Computed values

barium monosilicide (space group #63), (001) surface, 10.2 Å thick by rSCAN => work function 2.55 eV
TaNbC<sub>2</sub> (space group #6) by r²SCAN => volume 12.1 Å³/atom
W<sub>2</sub>Mo (space group #12), (100) surface, 14.3 Å thick by r²SCAN => density of states within about 0.2 eV of the Fermi level 0.764 states/eV per atom
L12 ScPd3 (space group Pm-3m), (111) surface, 9.1 Å film by GGA-PBE => work function 4.40 eV
Sn<sub>4</sub>PbGe<sub>3</sub>Se<sub>8</sub>, nanosheet by GGA-PBE => mean distance to the nearest neighbour 2.658 Å, height between the outermost atoms 2.880 Å, lattice constant a 8.852 Å, lattice constant b 16.68 Å, mean distance from Ge to its 3 nearest neighbours 2.638 Å, mean distance from Pb to its 3 nearest neighbours 2.910 Å
3R-niobium disulfide, nanosheet, 3-layer by PBE+D3(BJ) => cleavage energy 0.57 J/m2
YLuSe2F2 (space group R-3m, No. 166), (11-20) surface plane, 6.1 Å thin film by HSE => theoretical band gap 2.96 eV
Al<sub>2</sub>TeSe (space group #160), neutral antisite tellurium on the selenium sublattice, 28-atom simulation cell, with respect to the elemental phases by PBE+D3(BJ) => formation energy 0.62 eV